Calculated properties

- CuAlAsI (space group Pmm2, No. 25): HSE06 hybrid DFT net spin moment 0.0 Bohr magnetons per atom
- GeCl2 (space group C2/c): rev-vdW-DF2 net spin moment 0.0 Bohr magnetons per atom
- SnTa2Se4 (space group R-3m): r2SCAN+rVV10 net spin moment 0.0 Bohr magnetons per atom
- LiPbCl$_{3}$ (space group Cmcm, No. 63): GGA-PBEsol net spin moment 0.0 Bohr magnetons per atom
- HoZnSbO (space group P4/nmm, No. 129): r2SCAN meta-GGA (remark: 4f moments left out) net spin moment 0.0 Bohr magnetons per atom
- La$_{3}$I (space group P-6m2, No. 187): r2SCAN+rVV10 (remark: the magnetic order is undecided) net spin moment 0.5 Bohr magnetons per atom
- BaCdSbP (space group I4/mmm, No. 139): r2SCAN+rVV10 net spin moment 0.0 Bohr magnetons per atom
- KAsO$_{2}$ (space group Pbcm, No. 57): r2SCAN meta-GGA net spin moment 0.0 Bohr magnetons per atom
- Li$_{2}$NiGe (space group F-43m, No. 216): GGA-PBEsol net spin moment 0.0 Bohr magnetons per atom
- Na$_{2}$Ag$_{2}$Sn (space group P-3m1, No. 164): r2SCAN meta-GGA net spin moment 0.0 Bohr magnetons per atom
- Pb$_{4}$AsSe$_{3}$ (space group R-3m, No. 166): r2SCAN meta-GGA net spin moment 0.0 Bohr magnetons per atom
- BaTl5 (space group P6/mmm): GGA-PBEsol net spin moment 0.0 Bohr magnetons per atom
- Sc$_{2}$Mg$_{5}$Sn$_{2}$C (space group R-3m, No. 166): GGA-PBEsol net spin moment 0.0 Bohr magnetons per atom
- Hg$_{2}$SiF$_{6}$ (space group R3m, No. 160): r2SCAN meta-GGA net spin moment 0.0 Bohr magnetons per atom
- CsWO$_{3}$F (space group Cm, No. 8): PBE0 net spin moment 0.0 Bohr magnetons per atom
- Bi(TeO$_{3}$)F (space group P2$_{1}$/c, No. 14): r2SCAN+D4 net spin moment 0.0 Bohr magnetons per atom